Ru [P63/mmc], ordered alloy with Si on 1 of 16 Ru sites, neutral Ru15Si cell of symmetry P-6m2 / RPBE / lattice constant a_avg expressed for the parent unit cell 2.732 Å / average c-axis length normalized to the host unit cell 4.301 Å
non-polar orthorhombic (Pbcn) Hf0.25Zr0.75O2 with Ti on 3.12% of the cation sites, stress-free, one quasi-random Zr24Hf7TiO64 cell / r2SCAN (remark: not checked against measurements) / relative energy with respect to the ferroelectric Pca2_1 phase 49.7 meV per formula unit
amorphous SiO2 with 4.1 OH per nm², C atom (in C7H11NZr; bonded to 3 H and N; one of 2 alike) of the adsorbed product of the step O-H* + O-Zr(C5H5)(NMe2)2* → (O)2Zr(C5H5)(NMe2)* + HNMe2 (earlier: ZrCp(NMe2)3 binds at O-H and loses NMe2 as HNMe2), coverage 0.69 per nm² / PBEsol ΔSCF on r2SCAN+rVV10 geometries (remark: not checked against measurements; one small patch, and a learned potential made the glass; the surface is metastable, as it has a lower form; the product may have lower forms) / shift in C 1s binding energy from that of C bonded to 3 H and N in tris(dimethylamido)cyclopentadienylzirconium vapour 0.43 eV
gas-phase protonolysis TS for NiCl₂ + HBr → NiBrCl + HCl, reaction in the triplet state / ωB97X-D3(BJ) / distance between the Ni and Cl atoms of the bond being broken 2.26 Å / Mayer bond order of the scissile nickel–chlorine bond 0.67 / distance between the H and Br atoms of the bond being broken 1.66 Å / Mayer bond order of the scissile hydrogen–bromine bond 0.51 / length of the forming Ni–Br bond 2.43 Å / Mayer bond order of the incipient Ni···Br bond 0.62
cubic aluminum phosphide, interstitial hydrogen atom, in the q = -1 charge state / r2SCAN / interatomic separation r(H-Al) for the 2 Al atoms closest to H 1.93 Å / H–Al bond-stretching stiffness for each of the 2 Al atoms closest to H 0.2 eV/Å² / distance from H to each of its 3rd to 4th closest Al neighbors 2.42 Å / spring constant for stretching between hydrogen and the 3rd to 4th closest aluminum atoms -1.0 eV/Å² / d(H–P) to the closest P atom 2.70 Å / k_stretch(H–P) for the nearest P 1.8 eV/Å²
interstitial O near the SiO₂/Si₀.₇₅Ge₀.₂₅(001) interface, with the Si₀.₇₅Ge₀.₂₅ strained to Si, a-SiO₂, 1.9 Å from interface 1, bonding 1 Ge + 2 Si (charge +1) / 2 Si (charge -2) / HSE06 (remark: one site in one model) / total spin magnetization in charge state -1 1 μ_B / shortest interatomic distance from the O atom to a bonded neighbour, Si, charge state -1 1.609 Å / q_IAO(O), charge state -1 -0.94 e / Hirshfeld spin population of the most spin-polarized atom, Ge, charge state -1 0.45 μ_B
α-gallium nitride, interstitial fluorine atom neighboring magnesium at the gallium position, charge -1, spin 1/2, about Cs symmetry, nucleus: Ga with 4 N at 1.95 to 1.96 Å, 2.7 Å from the atom with the most spin / HSE06 / e²qQ/h for ⁶⁹Ga 4.99 MHz / quadrupole asymmetry parameter 0.76 / net unpaired spin inside the atomic Voronoi polyhedron -0.001 electrons / PAW-sphere s spin population of the atom -0.002 electrons / site-projected net spin of p character (PAW sphere) -0.004 electrons / atomic d spin population ρd (PAW sphere) 0.002 electrons
amorphous Ga-Zn oxide (Ga:Zn = 1:2), Zn atom (bonded to 4 O; 3.62 Å from the defect) at interstitial H (charge -1; as H on metal; nearest metals Zn at 1.6 Å, Ga at 2.9 Å, Zn at 3.0 Å, Zn at 3.2 Å and Ga at 3.4 Å) / r2SCAN (remark: such values missed their lab check; a learned potential made the glass; usually not the lowest form at this charge) / ⁶⁷Zn NMR quadrupolar coupling parameter C_Q 48.8 MHz / η (EFG) 0.24